Formula, Symmetry, System, Functional, Remark, Electron affinity (EA) [eV]
(100) HgBaAsF surface, P4/nmm, 4.4 Å film, DFT-PBEsol, -, 3.22
(110) Cs2GeBr6 surface, Fm-3m, 15.1 Å film, HISS+SOC, -, 4.94
ScCuSe2, C2/m, "(110) surface, 11.1 Å film", BEEF-vdW, -, 4.34
AgBr, -, "(110) film, about 14 Å thick", revTPSS, -, 4.45
AgH3NBr, P21/m, "(010) surface, 8.9 Å film", r2SCAN+D3(BJ)-ATM, -, 2.53
(001) MoCs2O2S2 surface, C2/c, 8.7 Å film, DFT (r2SCAN), -, 2.94
HfPt2S6, R-3, "sheet, 1 layer", DFT (LDA), -, 4.88
(100) ScNaK2F6 surface, I4/m, 8.9 Å film, DFT (LDA), -, 2.32
(100) GaAgS2 surface, Pmn2_1, 7.8 Å film, r2SCAN+rVV10, -, 4.08
O3-NaCoO2, R-3m, "(11-20) surface, 7.2 Å film", DFT (r2SCAN), "doubtful: the run may have ended in a false, metastable or unconverged electronic or spin state", 4.29
(100) PbFCl-type NdSF surface, -, 3.9 Å film, HSE12, -, 2.75
GaInSTe, -, "neutral tellurium-on-sulfur antisite in a sheet, 36-atom cell", DFT (r2SCAN), doubtful, 4.14